Simulation summary

r²SCAN+rVV10 run on adsorbate-free amorphous InGaZnO4, etch step *GaF + HF(g) → *GaF-F + H (on 1 O), where F is shared with In (HF splitting its H-F bond; once the site has reacted with 1 HF), at a site with one Ga that starts bonded to O at 1.87, O at 1.89, O at 1.90, O at 1.94 and F at 2.20 Å, 1.16 nm² cell (remark: not checked against measurements; a barrierless path may exist; a higher saddle may lie on the way; one patch of a glass that a learned potential made; the product is barely a minimum; the reference surface relaxed to a lower form; the saddle covers only a later part of the step; the saddle covers only part of the step) finished: reverse activation barrier = 0.02 eV
r²SCAN+rVV10 run on an O vacancy near the interface of amorphous Al2O3 on amorphous SiO2, 6.1 Å into the amorphous SiO2 from interface 1, total charge 0, reaction: among the atoms of Si-Si + a free H atom, a step that forms Si-H (remark: one path at one site in one model; a more direct path may be much lower; may include a change elsewhere in the stack; not checked against measurements) finished: reverse energy barrier = 3.42 eV
HISS run on Si dangling bond with mixed back-bonding (two O, one Si) near SiO2-covered Si(110), 1.4 Å into the amorphous SiO2 from interface 1, total charge 0, reaction: Si-H + HCl → Si-Cl + H2 (remark: one path at one site in one model; the products have a lower arrangement; not checked against measurements) finished: reverse energy barrier = 1.74 eV, reaction energy ΔEr (EFS − EIS) = -0.26 eV
rev-vdW-DF2//r²SCAN+rVV10 run on hydroxylated α-Al2O3(0001) with 15.3 bridging OH/nm², reaction O-H* + MnCp2 → O-Mn(C5H5)* + CpH (first ligand exchange), surface supercell of 1.37 nm² (remark: r2SCAN+rVV10 missed its lab check on barriers; a higher saddle may lie on the way; a spin crossing wasn't calculated; the saddle covers only a later part of the step; the saddle covers only part of the step) finished: reverse barrier from the adsorbed products = 0.14 eV
HSE06-D3(BJ)//r²SCAN+rVV10 run on Si(111):Cl with one Cl per top Si, etch step (*Si)2SiCl2 → the surface without it + SiCl2(g) (SiCl2 leaving; once the site has reacted with 1 Cl2), cell area 1.15 nm² (remark: r2SCAN+rVV10 missed its lab check on barriers; a structure isn't fully relaxed; an adsorbed atom starts beneath the surface; includes the strain of a crowded layer; its electronic state is in doubt; other bonds change too) finished: reverse barrier from the adsorbed products = 0.63 eV
HSE06-D3(BJ)//r²SCAN+rVV10 with a ωB97M-V cluster correction run on 4H-SiC(000-1) surface with each topmost C atom terminated by one H atom, etch step (*Si)3CH + NF2(g) → (*Si)3C• + NHF2(g) (NF2• taking H), in-plane cell area of 0.98 nm² (remark: r2SCAN+rVV10 missed its lab check on barriers; on the hexagonally stacked one of this polytype's two terraces; semilocal DFT tends to lower or remove radicals' barriers; the product is barely a minimum) finished: reverse barrier from the adsorbed products = 0.15 eV
HSE06+D3(BJ) run on non-bridging O bonded to one Hf near the a-HfO2/1L WS2 interface, 1.4 Å into the amorphous HfO2 from interface 1, total charge 0, reaction: O-H → bare O + H on a nearby anion (remark: one path at one site in one model; the atom ends bonded to another, not bare; the end is hardly a minimum; not checked against measurements) finished: reverse energy barrier = 0.01 eV, reaction energy ΔEr (EFS − EIS) = 0.76 eV
r²SCAN+rVV10 run on In dangling bond (backed by two As and two O) near the Al2O3/In-terminated InAs(001) interface, 1.0 Å into the InAs from interface 1, the upper cation-terminated (001) face of InAs against Al2O3, total charge 0, reaction: In• + H2O → In-OH + H (remark: one path at one site in one model; the released atom ends up bonded, not free; the climb out of an intermediate well exceeds this barrier; more than one step, with one saddle converged; not checked against measurements) finished: reverse energy barrier = 0.04 eV